Computed values

rhombohedral ordered Sc0.5In0.5N (R-3m), (10-10) surface, 3.7 Å film by PBEsol → surface energy 1.77 J/m2
cubic vanadium monoboride (Fm-3m), (110) surface, 6.1 Å film by PBE → density of states within about 0.2 eV of the Fermi level 1.024 states/eV per atom